DFT results

- Ga2 Se1 Si1 (space group Pna2_1), (120) surface plane: r2SCAN surface energy σ 0.6 J/m^2
- Al16 Ru7 Zr6 (space group Fm-3m), (311) surface plane: r2SCAN+rVV10 surface energy σ 2.3 J/m^2
- Lu1 O3 Y1 (space group P6_3/mmc), (10-11) surface plane: r2SCAN surface energy σ 1.4 J/m^2
- Fe2 Mg1 Y6 (space group Immm), (010) surface plane: r2SCAN surface energy σ 1.1 J/m^2
- Ag2GeSeS2 (space group Cmc21), (010) surface: r2SCAN surface energy σ 0.2 J/m^2
- L12 Mn3Ge, (100) surface plane: r2SCAN surface energy σ 1.5 J/m^2
- Al2 Ca1 Ni3 (space group P6/mmm), (10-10) surface plane, no spin: r2SCAN+rVV10 surface energy σ 2.0 J/m^2
- Co1 Fe4 Sm1 (space group P-6m2), (20-21) surface plane: r2SCAN surface energy σ 2.0 J/m^2
- As3 Ge1 Pd4 (space group Pm), (001) surface plane: r2SCAN surface energy σ 0.6 J/m^2
- Cu2 Te4 Tl2 Zr1 (space group C222), (010) surface plane: r2SCAN+rVV10 surface energy σ 0.3 J/m^2
- Bi2 Hf6 Ni1 (space group P-62m), (21-30) surface plane, no spin: r2SCAN surface energy σ 1.5 J/m^2
- Pd4 Zr3 (space group R-3), (4-3-11) surface plane: r2SCAN surface energy σ 1.7 J/m^2
- In1 Mg1 P1 Se1 (space group R3m), (11-20) surface plane: r2SCAN+rVV10 surface energy σ 0.8 J/m^2
- ordered Mg0.25Cd0.75Te (space group I-42m), (102) surface plane: r2SCAN+rVV10 surface energy σ 0.4 J/m^2
- Cd1 Mg2 O6 W1 (space group P2_1), (001) surface plane: r2SCAN surface energy σ 1.2 J/m^2
- Ga3 Nb5 (space group I4/mcm), (301) surface plane: r2SCAN surface energy σ 2.4 J/m^2